Calculated properties

r2SCAN gives Sr2PtAmO6 (P2_1/c) an avg. Bader vol. (Sr) of 16.4 Å^3, an avg. Bader vol. (Pt) of 12.4 Å^3, an avg. Bader vol. (Am) of 15.2 Å^3 and an avg. Bader vol. (O) of 13.2 Å^3.
r2SCAN gives U6Fe16Si7 (Fm-3m) a ρ of 9.93 g/cm3.
r2SCAN predicts that Sr2UO5 (P2_1/c) has an E_hull of 0.0 meV/atom, a cohesion energy of 6.31 eV per atom, a ρ of 6.30 g/cm3 and an energy of formation including the spin-orbit interaction of -3.433 eV per atom. In experiments on it, the density is 6.08 g/cm³ (294.65 K) and the formation enthalpy is -2632.9 kJ/mol (298 K, solution calorimetry).
r2SCAN gives Cr3S4-type FeTi2S4 (C2/m) a 3d-projected local density of states at the Fermi level per eV per iron atom of 0.46, a 3d-projected local density of states at the Fermi level per eV per titanium atom of 0.94 and a 3p-projected local density of states at the Fermi level per eV per sulfur atom of 0.073.
r2SCAN+rVV10 predicts that C16H16Se4 (P2_1/c) has an E_form of 0.23 eV per atom.
HSE06 predicts that Ti4Co4Ge7 (I4/mmm) has a computed Eg of 0.00 eV.
r2SCAN shifted to the HSE06 gap predicts that Ag2CrS2F (P-3m1) has a computed blueshift of the absorption onset from the bandgap of 0.47 eV, an E_onset (direct absorption, α = 10/μm) of 2.20 eV, an α_direct at λ = 589 nm of 5.3 per μm and a photovoltaic efficiency limit of a 0.5 μm film from direct optical transitions of 18.9 %.
r2SCAN+rVV10 predicts that SrBi2O4 (R-3m) has an effective mass of electrons of 1.60 mₑ.
r2SCAN+rVV10 gives RbCuTe (C2/m) a Cu–Cu nearest-neighbor distance of 2.50 Å, a distance between the nearest copper and tellurium atoms of 2.57 Å and a distance between the nearest rubidium and copper atoms of 3.25 Å.
r2SCAN predicts that CaCoP (P2_13) has an electron occupation of the 3d subshell per cobalt atom of 8.2, an occupied Co 3d band center relative to the Fermi level of -1.51 eV, an electron occupation of the 3p subshell per phosphorus atom of 4.2 and an occupied P 3p band center relative to the Fermi level of -3.96 eV.
r2SCAN shifted to the HSE06 gap gives sodium bismuth disulfide (R-3m) a computed blueshift of the absorption onset from the bandgap of 0.44 eV, an E_onset (direct absorption, α = 10/μm) of 2.97 eV, an α_direct at λ = 589 nm of 0.00 per μm and a photovoltaic efficiency limit of a 0.5 μm film from direct optical transitions of 11.0 %.
r2SCAN gives CuPuF6 (P-1) an effective mass of electrons of 15.00 mₑ.
r2SCAN predicts that La2MgGa6 (P-3m1) has an elastic constant C11 of 115 GPa, an elastic constant C12 of 36.1 GPa, an elastic constant C13 of 43.5 GPa, an elastic constant C33 of 139 GPa, an elastic constant C44 of 54.3 GPa and an elastic constant C14 of -5.6 GPa.
r2SCAN gives Pd2AuO4 (I4_1/a) an elastic constant C11 of 249 GPa, an elastic constant C12 of 107 GPa, an elastic constant C13 of 103 GPa, an elastic constant C33 of 229 GPa, an elastic constant C44 of 43.7 GPa and an elastic constant C66 of 71.1 GPa.
r2SCAN gives LaRhP (P2_13) a real relative permittivity (n² − k²) at 633 nm of 7.4 and an imaginary part of the dielectric constant at a wavelength of 633 nm of 22.
r2SCAN+rVV10 predicts that Rb2Cd2SbP (P-6m2) has a distance between the nearest cadmium and phosphorus atoms of 2.68 Å, a distance between the nearest cadmium and antimony atoms of 2.68 Å and a distance between the nearest rubidium and phosphorus atoms of 3.69 Å.
r2SCAN predicts that Ti2WGe2 (P4/mbm) has a R(450 nm) of 47 %, a R(550 nm) of 48 %, a R(633 nm) of 50 % and a R(650 nm) of 50 %.
r2SCAN predicts that YPd6Ga4 (P-6m2) has a plasma frequency of 4.12 eV, a Fermi velocity vF (rms) of 4.58 ×10⁵ m/s, a bulk resistivity × electron mean free path of 14.8 ×10⁻¹⁶ Ω m², a plasma frequency along the direction where it is lowest of 3.96 eV, a maximum plasma frequency of 4.42 eV and a best-axis ρλ of 13.4 ×10⁻¹⁶ Ω m².
r2SCAN+U gives Y2AlCrO6 (P2_1/c) an E(VB) − E(VB−1) in the spin channel of the valence-band maximum of 0.01 eV.
r2SCAN gives Fe3Co5 (I4mm) an electronic density of states at the Fermi level N(EF) of 0.72 per eV per atom.
r2SCAN predicts that Hf5CuPb3 (P6_3/mcm) has an electron occupation of the 6p subshell per lead atom of 3.0 and an occupied Pb 6p band center relative to the Fermi level of -2.96 eV.
r2SCAN predicts that Sr2Pt6AlB (R-3m) has a resistivity × MFP, worst axis of 32.4 ×10⁻¹⁶ Ω m².
r2SCAN gives TlV2O4(IO3)3 (Ima2) an electron effective mass along a of 2.9 mₑ, an electron effective mass along b of 5.7 mₑ and a c-axis electron effective mass of 9.2 mₑ.
r2SCAN gives K4YPu3O12 (I4/mmm) an E_hull of 28 meV/atom, a cohesion energy of 5.33 eV per atom, a ρ of 6.28 g/cm3 and an energy of formation including the spin-orbit interaction of -2.825 eV per atom.